Calculated properties

We ran ωB97M-V//ωB97X-D3(BJ) on gaseous IrCp(CO)(PH3) (name: carbonyl(cyclopentadienyl)(phosphine)iridium) and found that its proportion of C 2p character in the vertically ionised molecular orbital is 47 %, its proportion of Ir 5d character in the vertically ionised molecular orbital is 34 %, its proportion of O 2p character in the vertically ionised molecular orbital is 7 %, its proportion of H 1s character in the vertically ionised molecular orbital is 6 %, its share of the vertical-ionization hole orbital not accounted for by the isolated atoms' occupied shells is 4 % and its RMS radius of the vertically ionized orbital is 2.1 Å.
When the gas-phase electron-impact dissociative ionization e + PdBr2 → PdBr⁺ + Br + 2e is calculated with B2GP-PLYP-D3(BJ)//ωB97X-D3(BJ) (remark: not checked against measurements; includes a large, rough spin-orbit shift), the E_th (thermochemical, 0 K) is 11.28 eV.
We ran r2SCAN ΔSCF on an O atom (neighbours Ga at 1.86 Å (which has 4 O), Zn at 1.93 Å (4 O), In at 2.03 Å (6 O); 3.53 Å from the defect) at interstitial H (charge -1; as H on metal; nearest metals Zn at 1.7 Å, Ga at 1.7 Å, Zn at 2.8 Å, Zn at 2.9 Å and Ga at 3.1 Å) in amorphous 5:1:3 indium-gallium-zinc oxide (remark: not checked against measurements; a learned potential made the glass; usually not the lowest form at this charge; includes a lasting rearrangement of the glass; without the cell's charged background, about 0.2 eV higher per unit of positive charge) and found that its O 1s XPS binding energy shift vs. the mean over O atoms in the defect-free film is -0.64 eV.
When the band of the Ge-Si stretch of SiH3 bonded to Ge (one mode per cell) at the reacting site after the step SiH3CH3(g) → SiH3* + CH3* (at the two atoms of one dimer (bare Ge and bare Ge)) on otherwise H-covered Si(001)-2×1 (2.4 nm² cell) is calculated with DFT (PBEsol) (remark: the product may have lower forms), the mean bond distance of the stretching bonds is 2.374 Å.
When an In atom (with a share of the trapped electrons; neighbours O at 2.07, 2.10, 2.13 and 2.15 Å; nearest metal In at 3.05 Å; 4.56 Å from the defect) at interstitial H (charge -1; as a hydroxyl; nearest metals Ga at 2.4 Å, Ga at 2.5 Å, Zn at 2.5 Å, Zn at 2.7 Å and In at 2.9 Å) in low-density a-InGaZnO4 (ρ = 5.53 g/cm³) is calculated with LAK on r2SCAN geometries (remark: such values missed their lab check, which had only other elements; a learned potential made the glass; metals trap two of the electrons, and in HSE06 such forms are almost never as stable as charge +1; includes a lasting rearrangement of the glass; the sign means little, as η is near 1), the quadrupole coupling constant C_Q of ¹¹⁵In is -112 MHz and the η_Q is 0.88.
We ran binary-encounter-Bethe (BEB) theory on Hartree-Fock orbitals with an ωB97M-V threshold on gaseous AlCl2(SH) (name: dichloro(sulfanyl)aluminium) (remark: not checked against measurements) and found that its ionization rate constant K_iz for Maxwellian electrons at T_e = 2 eV is 2.2e-16 m³/s, its ionization rate constant K_iz for Maxwellian electrons at T_e = 3 eV is 2.2e-15 m³/s, its ionization rate constant K_iz for Maxwellian electrons at T_e = 5 eV is 1.6e-14 m³/s and its ionization rate constant K_iz for Maxwellian electrons at T_e = 10 eV is 8.7e-14 m³/s.
We ran PBEsol with a finer k-mesh on r2SCAN+rVV10 geometries on a wurtzite Al0.75Y0.25N(0001) film sandwiched between Ta-terminated TaN(111) electrodes under short-circuit conditions (8 cation planes thick, ordered alloy with zigzag chains of the rarer cation, rock-salt TaN strained to fit the film, abrupt single-domain model) (remark: the same calculation in HSE06 missed its lab check; the electrode is strained by up to 7.8%; an electrode reconstructed) and found that its φ_Bn at the interface where P points from the electrode into the film is 0.73 eV, its Φ_n (P pointing toward the interface) is 1.09 eV, its hole barrier height for polarization directed away from the interface is 2.00 eV and its hole barrier Φ_h at the interface with positive bound polarization charge is 1.64 eV.
When monoclinic P21/c Hf0.5Zr0.5O2 with 6.25% cation-site Ga doping and 1.56% of O sites vacant for charge compensation (clamped to the polar phase's (001) plane at +1% biaxial strain, in its own lowest orientation, one quasi-random Hf15Zr15Ga2O63 cell) is calculated with r2SCAN+rVV10, the effective CN of O is 3.4 and the average bond length of O is 2.113 Å.
We ran ωB97M-V//r2SCAN+rVV10 on WF6 on the α-cristobalite SiO2(101) facet with 4.9 F atoms per nm² (coverage 0.61 per nm², intact) (remark: not checked against measurements) and found that its adsorption energy (negative if bound) is -0.30 eV.
When aluminum (111) surface, bare before adsorption, with 21.8 × 10¹⁴ O atoms/cm² adsorbed (0.83 nm² cell) is calculated with r2SCAN+rVV10 (remark: a rebuilt layer, which a real surface needn't reach), the average Bader charge on added O atoms coordinated to 3 Al is -1.73 e and the d(O-Al), mean for added O bonded to 3 Al is 1.794 Å.
We ran ωB97M-V//ωB97X-D3(BJ) on the gas-phase ion-pair formation e⁻ + AlMe2(NSi2H6) → AlMe2⁺ + NSi2H6⁻ + e⁻ (remark: not checked against measurements) and found that its E_th (thermochemical, 0 K) is 8.06 eV.
When the band of the bend of OH bonded to Hf and three Mg (the higher in wavenumber of 2 such; one mode per cell) at the reacting site after the step O-H* + HfCl4 → O-HfCl3* + HCl on hydroxylated MgO(111), with 13.1 bridging OH per nm² (0.9 nm² cell) is calculated with r2SCAN+rVV10 (remark: such values missed their lab check in r2SCAN+rVV10; the product may have lower forms), the harmonic normal-mode frequency is 901 cm⁻¹ and the harmonic wavenumber ν̃ of the deuterated analogue (D instead of H) is 649 cm⁻¹.
We ran scalar-relativistic MP2 on an isolated pair of neutral F and Ne atoms (lowest electronic state found, relative to the separate atoms) (remark: not checked against measurements) and found that its interaction energy at a separation of 2.2 Å is 0.082 eV and its interaction energy at a separation of 2.4 Å is 0.025 eV.
We ran HISS on a C interstitial defect in α-Al2O3 in R-3c (net spin 0 μB at charge +4 and 1 μB at charge +3, in a metastable form at charge +4) (remark: the same atoms are lower as another defect; an unsure charge correction; such values missed their lab check) and found that its lattice relaxation energy in charge state +4, starting from the relaxed structure of charge state +3 is 2.28 eV, its electron–phonon coupling strength (Huang–Rhys factor) in charge state +4, from the geometry of charge state +3 is 30, its effective harmonic phonon energy of the q = +4 potential energy curve in the +4/+3 configuration coordinate diagram is 72 meV, its lattice relaxation energy in charge state +3, starting from the relaxed structure of charge state +4 is 2.43 eV, its electron–phonon coupling strength (Huang–Rhys factor) in charge state +3, from the geometry of charge state +4 is 29 and its effective harmonic phonon energy of the q = +3 potential energy curve in the +4/+3 configuration coordinate diagram is 81 meV.
We ran r2SCAN+rVV10 on a Wulff-shaped particle of cubic (Fm-3m) ZrO2 (bare, from bulk and surface energies alone) (remark: this method missed its lab check; rests on films that keep their phase only while their symmetry is held) and found that its equivalent sphere diameter below which it is more stable than the monoclinic (P21/c) phase (at that phase's density) is 2.2 nm.
When CH3CH2CH2CH3 adsorbed on Ru(0001) is calculated with detailed balance with unit sticking on r2SCAN+rVV10//rev-vdW-DF2 (remark: the same calculation in rev-vdW-DF2 missed its lab check on binding energies), the log10 of the desorption rate constant in s⁻¹ at 200 °C is 8.3, the log10 of the desorption rate constant in s⁻¹ at 300 °C is 9.5 and the log10 of the desorption rate constant in s⁻¹ at 400 °C is 10.4.
We ran HSE06 hybrid DFT on a Zn interstitial defect in rhombohedral GeTe (remark: a lower state may be missing; a further charge may be stable; this method missed its lab check) and found that its maximum stable charge state, q_max is 2 e and its minimum stable charge state is 0.00 e.
We ran LAK on r2SCAN geometries on a Zn atom (bonded to 4 O at 1.89 to 1.98 Å) in amorphous 1:1:4 indium-gallium-zinc oxide (defect-free, quenched sample 3) (remark: such values missed their lab check; a learned potential made the glass) and found that its ⁶⁷Zn quadrupolar coupling constant C_Q is -13.4 MHz.
When the reaction HfCp(NMe2)3 → Hf(C5H5)(NMe2)2* + NMe2* (HfCp(NMe2)3 = (cyclopentadienyl)tris(dimethylamido)hafnium) at a full inhibitor layer of butylphosphonic acid (bound by BuPO3H2 → PC4H10O3* + ½ H2; 5.4 per nm²) on clean W(110) surface (1.48 nm² cell, gas at 10 Pa) is calculated with transition-state theory on rev-vdW-DF2//r2SCAN+rVV10 (remark: not checked against measurements; a surface atom is drawn up, over an unknown barrier; from a constrained structure, not a true saddle; the final products' energy is unknown; with estimated vibrations), the log10 of the net rate per site in s⁻¹ at 150 °C, for this reaction in the absence of competing ones is -117.8, the log10 of the net rate per site in s⁻¹ at 250 °C, for this reaction in the absence of competing ones is -96.6 and the log10 of the net rate per site in s⁻¹ at 350 °C, for this reaction in the absence of competing ones is -82.2.
When a Mn-on-Ti substitution in TiSi2 (titanium silicide) in Fddd (rich limits set by the pure elements or spontaneous vacancies, ignoring other compounds) is calculated with r2SCAN meta-GGA (remark: not checked against measurements), the E_sol(Mn), Ti-rich, μ_Mn = E_bulk(Mn) is 1.44 eV and the E_sol(Mn), Si-rich, μ_Mn = E_bulk(Mn) is -0.15 eV.
When a P-on-B substitution in zincblende BN (neutral) is calculated with PBEsol (partly with r2SCAN force constants) + T-matrix and Boltzmann transport (remark: the same calculation in r2SCAN missed its lab check; from a small supercell, whose images affect the defect strongly), the number density of defects degrading the 300 K lattice thermal conductivity by 10% is 4.4e+18 cm^-3 and the number density of defects degrading the 300 K lattice thermal conductivity by 50% is 6.3e+19 cm^-3.
We ran r2SCAN meta-GGA on polar orthorhombic (Pca21) ZrO2 with Al on 6.25% of the cation sites and F on 3.12% of the anion sites (stress-free, one quasi-random Zr30Al2O62F2 cell, uniform polarization reversal with the polar and spacer layers swapping roles) (remark: not checked against measurements) and found that its ferroelectric switching energy barrier is 37.4 meV per formula unit, its reaction energy of polarization switching, E_final − E_initial, without dopant rearrangement is 29.2 meV per formula unit and its switched charge density along c divided by two (P_s) is 40.4 μC/cm².
When one NO molecule in borophosphosilicate glass with three B and two P to 14 Si (modelled as Si28B6P4O75) (at one cell's lowest site, centred 2.89 Å from the nearest atom of the undisturbed glass, closest contact N to O 2.78 Å) is calculated with rev-vdW-DF2 on r2SCAN+rVV10 geometries (remark: not checked against measurements; the glass is a bond-switching model; the search can miss sites where the gas takes an electron or reacts), the solution energy E_sol (gas-phase reference, negative = bound) is -0.29 eV.
We ran HISS on an As-on-N substitution in beta-Si3N4 (on the N site with 3 Si neighbours at a mean 1.74 Å, net spin 1 μB at charge -1 and 0 μB at charge -2, in a metastable form at charge -1) (remark: one charge is never the lowest (negative U); such values missed their lab check) and found that its lattice relaxation energy in charge state -1, starting from the relaxed structure of charge state -2 is 0.95 eV, its electron–phonon coupling strength (Huang–Rhys factor) in charge state -1, from the geometry of charge state -2 is 22, its effective harmonic phonon energy of the q = -1 potential energy curve in the -1/-2 configuration coordinate diagram is 36 meV, its lattice relaxation energy in charge state -2, starting from the relaxed structure of charge state -1 is 1.09 eV, its electron–phonon coupling strength (Huang–Rhys factor) in charge state -2, from the geometry of charge state -1 is 24 and its effective harmonic phonon energy of the q = -2 potential energy curve in the -1/-2 configuration coordinate diagram is 40 meV.